crystal  space group  case  functional  remark  result
gas-phase insertion reaction of SiHCl with SiCl(CH3)3 giving CH3Si(CH3)2SiHCl2  -  -  transition-state theory with Eckart tunneling on PW6B95-D3(BJ)//ωB97X-D3(BJ)  the same calculation in ωB97M-V missed its lab check on rates; may be far slower at low pressure  log10(k_∞/cm³ molecule⁻¹ s⁻¹) at 100 °C -15.9; log10(k_∞/cm³ molecule⁻¹ s⁻¹) at 200 °C -15.7; log10(k_∞/cm³ molecule⁻¹ s⁻¹) at 300 °C -15.5; log10(k_∞/cm³ molecule⁻¹ s⁻¹) at 400 °C -15.3
OH-terminated α-Al2O3(1-102) with terminal and bridging OH densities of 4.1 and 4.1 nm⁻², respectively  -  surface Al atom (bonded to 5 O, and to S of the adsorbate; 1.6 Å below the adsorbate-free surface's top heavy atom) beside reacted H2S (split into SH (on Al) and H (on O)), coverage 0.82 per nm²  r2SCAN+rVV10  other products may be lower  Al-O bond length (min) 1.89 Å; distance from Al to its farthest bonded O neighbor 2.06 Å; Al–S bond length to the adsorbate 2.35 Å
bare GaP (110) surface  -  reaction As (adatom) + P (top layer) → As (top layer) + P (adatom) (incorporation of an adatom), 1.25 nm² cell  r2SCAN+rVV10  -  mean length of the As atom's bonds to the host (as an adatom) 2.66 Å; mean length of the As atom's bonds to the host (in the top layer) 2.43 Å
surface step AlH(CH3)2I* + Cu* → Al(CH3)2I* + CuH* on the Al/Cu-terminated (101) surface of θ-CuAl2  -  -  harmonic transition-state theory on RPBE//rev-vdW-DF2  a bond is so stretched that an adsorbate may be little more than its pieces; further bonds break past the saddle  common logarithm of the rate constant of the forward reaction in s⁻¹ per site, at 200 °C and unit coverages 8.4; common logarithm of the rate constant of the forward reaction in s⁻¹ per site, at 300 °C and unit coverages 9.3; common logarithm of the rate constant of the forward reaction in s⁻¹ per site, at 400 °C and unit coverages 9.9
amorphous gallium zinc oxide with an atomic Ga:Zn ratio of 1:2  -  O atom (bonded to 1 Ga and 2 Zn; 3.93 Å from the defect) at interstitial H (charge -1; as H on metal; nearest metals Ga at 1.5 Å, Ga at 2.6 Å, Zn at 2.9 Å, Zn at 3.0 Å and Ga at 3.1 Å)  LAK on r2SCAN geometries  such values missed their lab check; a learned potential made the glass; usually not the lowest form at this charge; includes a lasting rearrangement of the glass  NQCC C_Q for ¹⁷O 5.00 MHz
Ti at the Σ9 symmetric tilt GB in fcc Ir with boundary plane (114) and tilt axis [1-10]  -  0.8 solute atoms per nm²  r2SCAN  this method missed its lab check; a lower structure may exist  energy change on moving the solute from its most stable bulk Ir site to the most stable segregation site (negative if bound) -0.41 eV
bare Co(0001) surface  -  surface Co atom (bonded to 9 Co, and to W of the adsorbate; level with the adsorbate-free surface's top heavy atom; one of 2 alike) beside the adsorbed product of the step W(CO)5* → W(CO)4* + CO* (earlier: W(CO)6 dissociates at its bond to CO), coverage 1.19 per nm²  r2SCAN ΔSCF on r2SCAN+rVV10 geometries  its lab check passed, but had no case like this; its calibration, in a metal, may not carry over; the product may have lower forms; about the mean of a spin-split line  Co 2p3/2 binding energy (referenced to the Fermi level, calibrated to one measured line) 778.46 eV
clean copper (100) surface  -  ordered monolayer of the phosphonic acid C11H26NO3P (R-PO(OH)2 → RPO3H* + ½ H2, R = 11-aminoundecyl)  r2SCAN+rVV10 on rev-vdW-DF2 geometries  this kind of calculation missed its lab check; at one density or more, a proton has passed between the heads, so the equation gives their average form  surface coverage that minimizes the energy per molecule (out of 3.94, 4.51 and 5.26) 4.51 molecules/nm²
zinc-blende GaAs  F-43m  Ga on As's site next to Zn on Ga's site, in its lowest form at each charge  HSE06  the spin is unsure; a charge isn't stable at this strain  charge transition level ε(+1/0) relative to the VBM at -2% biaxial strain in the (001) plane, most favorable defect orientation -0.065 eV; charge transition level ε(+1/0) relative to the VBM at +2% biaxial strain in the (001) plane, most favorable defect orientation -0.049 eV
amorphous SiO2 with a surface OH density of 4.1 nm⁻²  -  reaction (O)2SiHCl* + H2O → (O)2SiH(OH)* + HCl (co-reactant's ligand exchange; following O-H* + SiHCl3 → O-SiHCl2* + HCl and then O-H* + O-SiHCl2* → (O)2SiHCl* + HCl; the grafted Si is bonded to two O of the surface), 1.45 nm² cell  RPBE//r2SCAN+rVV10  not checked against measurements; one patch of a glass that a learned potential made  ΔE_ads of the pre-reaction complex (negative when bound) -0.29 eV; ΔE_rxn (separated reactants → separated products) 0.03 eV; reaction energy at the best site found, after byproduct desorption and relative to the separated reactants 0.19 eV; relative energy of the adsorbed product state before desorption (separated reactants = 0) -0.05 eV; desorption energy of the gas-phase product 0.08 eV
amorphous SiO2 capped with amorphous Al2O3  -  Si atom (bonded to 4 O at 1.59 to 1.67 Å; 4.8 Å from the defect's centre; 1.3 Å into the amorphous SiO2 from the interface) at interstitial H (charge +1; 2.3 Å into the amorphous SiO2 from the interface) in a stack  r2SCAN ΔSCF on HSE06 geometries  atoms' shifts narrowly missed their lab check; one small model of the interface; includes a wider rearrangement of the stack; the frozen core made Si's shifts 12% too large in test molecules  Si 2p core-level shift relative to the same atom in the defect-free structure 0.33 eV
pristine bixbyite Y2O3(111)  -  etch step CH2F2(g) → CH2F (on 1 O and 1 Y) + F (on 3 Y) (CH2F2 breaking its C-F bond), 1.94 nm² cell  rev-vdW-DF2//r2SCAN+rVV10  not checked against measurements  ΔE_ads prior to reaction (< 0 when bound) -0.76 eV; energy change on forming the product from the separated reactants -3.14 eV